First-principles data

According to r²SCAN with semicore states, an O atom (bonded to 3 Ga at 1.86 to 1.89 Å) in amorphous In-Ga-Zn oxide (In:Ga:Zn = 2:3:1) (defect-free, quenched sample 2) (remark: such values missed their lab check; a learned potential made the glass) has a ¹⁷O quadrupolar coupling constant C_Q of 4.93 MHz. At the r²SCAN-D4//ωB97X-D3(BJ) level, the gas-phase dissociative ionization e⁻ + Hf(MeCp)Me → Hf(MeCp)⁺ + CH3 + 2 e⁻ (remark: not checked against measurements; a ground state's spin is unsure) shows a thermochemical onset at 0 K of 8.77 eV. At the r²SCAN+rVV10 on r²SCAN geometries level, an excess Mo atom in non-crystalline Ga₂O₃ (E_F = E_CBM − E_g/2) (remark: not checked against measurements; a learned potential made the glass; a higher charge may be more stable) shows an energetically favored charge state of 4 e. According to r²SCAN-D4//ωB97X-D3(BJ), the gas-phase ion-pair formation e⁻ + NiF(acac) → NiF⁺ + acac⁻ + e⁻ (acac: acetylacetonato) (remark: not checked against measurements) has a thermochemical onset at 0 K of 10.98 eV.